| formula | symmetry | method | result |
|---|---|---|---|
| O1 Sn1 Ti3 | Pm-3m | r2SCAN | bulk modulus B_0 135 GPa |
| Sc3 Se2 Si1 | C2/c | RPBE | N adsorption energy (RPBE) -0.52 eV |